Calculated properties

- MgIn2Te4 [I-4]: PBEsol, with HSE06's band energies acoustic-phonon share of the inverse hole mobility 1/μ_h (nearest 5%) 10 %, momentum relaxation time τ_m for holes 31 fs, μ_h along c (tetragonal, trigonal or hexagonal) 72 cm²/Vs, hole mobility μ_h along the most favorable axis, calculated with full matrix elements 86 cm²/Vs, magnitude of the Seebeck coefficient at a hole concentration of 10¹⁸ cm⁻³ in that model 450 μV/K, hole density-of-states effective mass (HSE06 bands) 0.68 m₀
- Rb2GeTeO6 [R3]: PBEsol, with HSE06's band energies acoustic-phonon share of the inverse hole mobility 1/μ_h (nearest 5%) 5 %, momentum relaxation time τ_m for holes 2 fs, μ_h along c (tetragonal, trigonal or hexagonal) 0.0 cm²/Vs, hole mobility μ_h along the most favorable axis, calculated with full matrix elements 1 cm²/Vs, magnitude of the Seebeck coefficient at a hole concentration of 10¹⁸ cm⁻³ in that model 810 μV/K, hole density-of-states effective mass (HSE06 bands) 22.95 m₀
- hexagonal aluminum monosulfide [P63/mmc]: PBEsol, with HSE06's band energies acoustic-phonon share of the inverse hole mobility 1/μ_h (nearest 5%) 5 %, momentum relaxation time τ_m for holes 12 fs, μ_h along c (tetragonal, trigonal or hexagonal) 74 cm²/Vs, hole mobility μ_h along the most favorable axis, calculated with full matrix elements 74 cm²/Vs, magnitude of the Seebeck coefficient at a hole concentration of 10¹⁸ cm⁻³ in that model 570 μV/K, hole density-of-states effective mass (HSE06 bands) 3.45 m₀
- tetragonal MgCdGe2P4 [I-4]: PBEsol, with HSE06's band energies acoustic-phonon share of the inverse hole mobility 1/μ_h (nearest 5%) 10 %, momentum relaxation time τ_m for holes 81 fs, μ_h along c (tetragonal, trigonal or hexagonal) 400 cm²/Vs, hole mobility μ_h along the most favorable axis, calculated with full matrix elements 400 cm²/Vs, magnitude of the Seebeck coefficient at a hole concentration of 10¹⁸ cm⁻³ in that model 360 μV/K, hole density-of-states effective mass (HSE06 bands) 0.46 m₀
- zinc-blende gallium(III) phosphide [F-43m]: PBEsol, with HSE06's band energies acoustic-phonon share of the inverse hole mobility 1/μ_h (nearest 5%) 30 %, momentum relaxation time τ_m for holes 70 fs, hole mobility μ_h along the most favorable axis, calculated with full matrix elements 250 cm²/Vs, magnitude of the Seebeck coefficient at a hole concentration of 10¹⁸ cm⁻³ in that model 430 μV/K, hole density-of-states effective mass (HSE06 bands) 0.88 m₀, product of the hole mobility and the 3/2 power of the relative DOS effective mass 210 cm²/Vs
- CuAlTe2 [I-42d]: PBEsol, with HSE06's band energies acoustic-phonon share of the inverse hole mobility 1/μ_h (nearest 5%) 5 %, momentum relaxation time τ_m for holes 97 fs, μ_h along c (tetragonal, trigonal or hexagonal) 380 cm²/Vs, hole mobility μ_h along the most favorable axis, calculated with full matrix elements 380 cm²/Vs, magnitude of the Seebeck coefficient at a hole concentration of 10¹⁸ cm⁻³ in that model 390 μV/K, hole density-of-states effective mass (HSE06 bands) 0.51 m₀
- beta-indium monoselenide [P63/mmc]: PBEsol, with HSE06's band energies acoustic-phonon share of the inverse hole mobility 1/μ_h (nearest 5%) 5 %, momentum relaxation time τ_m for holes 26 fs, μ_h along c (tetragonal, trigonal or hexagonal) 280 cm²/Vs, hole mobility μ_h along the most favorable axis, calculated with full matrix elements 280 cm²/Vs, magnitude of the Seebeck coefficient at a hole concentration of 10¹⁸ cm⁻³ in that model 400 μV/K, hole density-of-states effective mass (HSE06 bands) 0.65 m₀
- chalcopyrite-type LiPN2: PBEsol, with HSE06's band energies acoustic-phonon share of the inverse hole mobility 1/μ_h (nearest 5%) 20 %, momentum relaxation time τ_m for holes 37 fs, μ_h along c (tetragonal, trigonal or hexagonal) 57 cm²/Vs, hole mobility μ_h along the most favorable axis, calculated with full matrix elements 57 cm²/Vs, magnitude of the Seebeck coefficient at a hole concentration of 10¹⁸ cm⁻³ in that model 590 μV/K, hole density-of-states effective mass (HSE06 bands) 3.24 m₀
- cubic GaAl3P4 [P-43m]: PBEsol, with HSE06's band energies acoustic-phonon share of the inverse hole mobility 1/μ_h (nearest 5%) 30 %, momentum relaxation time τ_m for holes 45 fs, hole mobility μ_h along the most favorable axis, calculated with full matrix elements 120 cm²/Vs, magnitude of the Seebeck coefficient at a hole concentration of 10¹⁸ cm⁻³ in that model 500 μV/K, hole density-of-states effective mass (HSE06 bands) 1.38 m₀, product of the hole mobility and the 3/2 power of the relative DOS effective mass 200 cm²/Vs
- rhombohedral tin sesquioxide [R-3]: PBEsol, with HSE06's band energies acoustic-phonon share of the inverse hole mobility 1/μ_h (nearest 5%) 0.00 %, momentum relaxation time τ_m for holes 27 fs, μ_h along c (tetragonal, trigonal or hexagonal) 75 cm²/Vs, hole mobility μ_h along the most favorable axis, calculated with full matrix elements 75 cm²/Vs, magnitude of the Seebeck coefficient at a hole concentration of 10¹⁸ cm⁻³ in that model 410 μV/K, hole density-of-states effective mass (HSE06 bands) 0.76 m₀
- BeGeN2 [Pna21]: PBEsol, with HSE06's band energies acoustic-phonon share of the inverse hole mobility 1/μ_h (nearest 5%) 25 %, momentum relaxation time τ_m for holes 73 fs, hole mobility μ_h along the most favorable axis, calculated with full matrix elements 180 cm²/Vs, magnitude of the Seebeck coefficient at a hole concentration of 10¹⁸ cm⁻³ in that model 500 μV/K, hole density-of-states effective mass (HSE06 bands) 1.42 m₀, product of the hole mobility and the 3/2 power of the relative DOS effective mass 170 cm²/Vs
- suredaite (PbSnS3): PBEsol, with HSE06's band energies acoustic-phonon share of the inverse hole mobility 1/μ_h (nearest 5%) 5 %, momentum relaxation time τ_m for holes 16 fs, hole mobility μ_h along the most favorable axis, calculated with full matrix elements 64 cm²/Vs, magnitude of the Seebeck coefficient at a hole concentration of 10¹⁸ cm⁻³ in that model 480 μV/K, hole density-of-states effective mass (HSE06 bands) 1.30 m₀, product of the hole mobility and the 3/2 power of the relative DOS effective mass 65 cm²/Vs